Calculations on Zr on Mo's site at the 1/2⟨111⟩ edge dislocation in Mo (space group Im-3m) (Burgers vector 1/2⟨111⟩, line along ⟨112⟩, glide plane (110), one defect per 7.7 Å of line) with GGA-PBEsol yield a Zr nearest-neighbour distance in bulk of 2.75 Å and a q_Löwdin(Zr), bulk of -0.11 e. Calculations on Ru-site Zr at an ⟨a⟩ edge dislocation of the prismatic slip system in ruthenium metal (space group P63/mmc, #194) (Burgers vector b = 1/3⟨11-20⟩, dislocation line ∥ [0001], glide plane (1-100), defect spacing along the line 8.5 Å) with GGA-PBEsol yield a Zr nearest-neighbour distance in bulk of 2.69 Å and a q_Löwdin(Zr), bulk of 0.03 e.